{"compound": "the aqueous conversion of [Ce(HO2)2(H2O)5]²⁺ (distorted tricapped trigonal prismatic, singlet, ligand bound by 2 O and 2 OH, protonated at coordinated O ×2) to [Ce(HO2)2(H2O)4]²⁺ (dodecahedral, singlet, ligand bound by 2 O and 2 OH, protonated at coordinated O ×2)", "system": "balanced by liquid water; ligand, in any protonation state: peroxide", "method": "PBE0-D3(BJ)/SMD//B3LYP-D4 with no outer waters", "remark": "not checked against measurements", "Gibbs energy change under standard-state conditions at 25 °C [kJ/mol]": -4.1}